DFT results

| Crystal | System | Functional | Remark | Result |
|---|---|---|---|---|
| an isolated pair of neutral P and Au atoms | lowest electronic state found, relative to the separate atoms | scalar-relativistic Hartree-Fock | not checked against measurements | interaction energy (2 Å apart) 0.062 eV |
| SiO2/Si0.5Ge0.5(001) strained to Si | O atom (bonded to 2 Si at 1.57 to 1.75 Å with an angle of 136°; 2.3 Å from the defect's centre; 3.1 Å into the amorphous SiO2 from the interface) at interstitial H (charge -1; 4.5 Å into the amorphous SiO2 from the interface) in a stack | r2SCAN ΔSCF on HSE06 geometries | atoms' shifts narrowly missed their lab check; one small model of the interface; the alloy is an ordered stand-in | core-level O 1s binding-energy shift (relative to the mean line inside the amorphous SiO2 without the defect) -2.67 eV |